{"formula": "the third transition state in the aqueous cleavage of the Zr-N bond of ZrF3-NHZr(OH)3 (a cluster model of the oxidised surface of a nitride of Zr) by H2O2 (keeping its O-O bond)", "case": "3 further explicit waters, etchant at 1 mol/L, a path on which the metal first binds the new group; at this point: Zr-N breaks and H transfer", "xc": "ωB97M-V/SMD//B3LYP-D4", "Wiberg bond order between the central Zr and the leaving N": 0.06, "central Zr atomic charge (IAO) [e]": 1.87, "intrinsic atomic orbital (IAO) charge of the departing nitrogen [e]": -0.95}